Formula; System; Functional; Remark; Result
H-covered Si(001)-2×1 with unrebonded SB steps; "reaction SiCl4(g) + H* → SiCl3* + HCl(g) (exchange with a surface group; the two bonds swap partners) at a surface Si atom at a step's edge, 4.73 nm² cell"; transition-state theory on r2SCAN+rVV10; not checked against measurements; log10 of the rate constant of crossing the barrier in s⁻¹ (from the adsorbed state, 800 °C) 0.8
gaseous IrFCl; name: chlorofluoroiridium; ωB97M-V//ωB97X-D3(BJ); not checked against measurements; "vertical ionization energy 10.33 eV; adiabatic ionization energy 10.28 eV; vertical electron affinity 2.65 eV; adiabatic electron affinity 2.77 eV; anion vertical detachment energy 2.87 eV"